(11-20) CoAl3 surface [R-3m], 8.4 Å film by r2SCAN meta-GGA -> computed bandgap energy 0.00 eV
TiNbRu4Al2 [R-3m] by DFT (PBE) -> lowest zone-center optical phonon frequency (negative if imaginary) 140.1 cm⁻¹
(010) GeSi2N4 surface [P2_1/m], 4.4 Å film by r2SCAN meta-GGA (remark: doubtful: it includes the strain energy of another functional's geometry) -> γ_surf 2.87 J m-2
AuAsO4 [C2/c], neutral V(Au), 36-atom cell, from the pure elements by vdW-DF (remark: doubtful: it includes the strain energy of another functional's geometry) -> defect formation energy 4.24 eV